{"formula": "Sn₅Se₆", "sg": "R3̄m, #166", "case": "same cell size and shape as Sn₅Te₆", "xc": "rev-vdW-DF2", "near-Fermi-level density of states (DOS, window half-width ≈ 0.4 eV) [states/eV per atom]": 0.522}
{"formula": "MoZrV₂Se₈", "sg": "P2/m, #10", "case": "P = 1 GPa", "xc": "r²SCAN+D3(BJ)", "near-Fermi-level density of states (DOS, window half-width ≈ 0.4 eV) [states/eV per atom]": 0.527, "spin polarization ratio near the Fermi energy [%]": 56.14, "largest on-site spin moment [Bohr magnetons]": 1.409}